NbVFe (Imma, #74), -1.2% biaxial strain parallel to (010) / r²SCAN (remark: without LO-TO splitting) / top zone-centre optical mode: 399 1/cm
Hf2Ge2SeS (P4mm, #99) / r²SCAN (remark: without LO-TO splitting) / top zone-centre optical mode: 266 1/cm
Rh5Sn (Cmmm) / r²SCAN (remark: without LO-TO splitting) / top zone-centre optical mode: 223 1/cm
Zr5Ta (P-62m, #189), cell parameters taken from Ti5Ta / PET-OMat-S (machine-learned potential) (remark: without LO-TO splitting) / top zone-centre optical mode: 263 1/cm